Ruddlesden-Popper Ba2SnO4 (space group No. 139), partner: Au(111)
functional: DFT (r2SCAN)
work of adhesion to Au(111) by r2SCAN: 0.32 J/m²
wetting ratio with Au(111) by r2SCAN: 0.19
energy of the interface with Au(111) by r2SCAN: 1.09 J/m²

PbSn3O8 (space group No. 10), partner: Au(111)
functional: DFT (r2SCAN)
work of adhesion to Au(111) by r2SCAN: 0.67 J/m²

MgVO2 (space group No. 141), partner: Au(111)
functional: DFT (r2SCAN)
work of adhesion to Au(111) by r2SCAN: 1.35 J/m²
wetting ratio with Au(111) by r2SCAN: 0.78
energy of the interface with Au(111) by r2SCAN: 0.82 J/m²